Calculated properties

Y<sub>4</sub>AsP<sub>2</sub>S (P2/m) was studied in r2SCAN meta-GGA, where its stiffness coefficient c<sub>46</sub> equals 18.9 GPa.
Within r2SCAN meta-GGA, the lanthanum zinc silicide La<sub>4</sub>Zn<sub>3</sub>Si (P4/mmm) is found to have a stiffness coefficient c<sub>11</sub> of 69.0 GPa, a stiffness coefficient c<sub>12</sub> of 42.7 GPa, a stiffness coefficient c<sub>13</sub> of 42.3 GPa, a stiffness coefficient c<sub>33</sub> of 59.5 GPa, a stiffness coefficient c<sub>44</sub> of 23.7 GPa and a stiffness coefficient c<sub>66</sub> of 25.7 GPa.
Within r²SCAN+U, the magnesium zinc nickel oxide Mg<sub>30</sub>ZnNiO<sub>32</sub> (P4/mmm) is found to have a stiffness coefficient c<sub>11</sub> of 311 GPa, a stiffness coefficient c<sub>12</sub> of 98.1 GPa, a stiffness coefficient c<sub>13</sub> of 98.0 GPa, a stiffness coefficient c<sub>33</sub> of 311 GPa, a stiffness coefficient c<sub>44</sub> of 152 GPa and a stiffness coefficient c<sub>66</sub> of 152 GPa.
Within r2SCAN meta-GGA, G-phase Zr<sub>6</sub>Ni<sub>16</sub>Ge<sub>7</sub> is found to have a stiffness coefficient c<sub>11</sub> of 315 GPa, a stiffness coefficient c<sub>12</sub> of 127 GPa and a stiffness coefficient c<sub>44</sub> of 89.0 GPa.
Within r2SCAN meta-GGA, Au1 N1 Ti2 (Cmcm) is found to have a stiffness coefficient c<sub>11</sub> of 341 GPa, a stiffness coefficient c<sub>12</sub> of 83.5 GPa, a stiffness coefficient c<sub>13</sub> of 126 GPa, a stiffness coefficient c<sub>22</sub> of 279 GPa, a stiffness coefficient c<sub>23</sub> of 176 GPa and a stiffness coefficient c<sub>33</sub> of 332 GPa.
thulium manganite (TmMnO<sub>3</sub>) (Pnma) was studied in r²SCAN+U, where its stiffness coefficient c<sub>44</sub> equals 75.2 GPa, its stiffness coefficient c<sub>55</sub> equals 83.4 GPa and its stiffness coefficient c<sub>66</sub> equals 104 GPa.
Within r2SCAN meta-GGA, Zr<sub>3</sub>BBi (Cmcm) is found to have a stiffness coefficient c<sub>44</sub> of 75.7 GPa, a stiffness coefficient c<sub>55</sub> of 85.5 GPa and a stiffness coefficient c<sub>66</sub> of 93.7 GPa.
intermetallic Zn<sub>6</sub>GaAl<sub>5</sub> (Cmmm) was studied in r2SCAN meta-GGA, where its stiffness coefficient c<sub>11</sub> equals 167 GPa, its stiffness coefficient c<sub>12</sub> equals 52.2 GPa, its stiffness coefficient c<sub>13</sub> equals 46.4 GPa, its stiffness coefficient c<sub>22</sub> equals 168 GPa, its stiffness coefficient c<sub>23</sub> equals 46.2 GPa and its stiffness coefficient c<sub>33</sub> equals 158 GPa.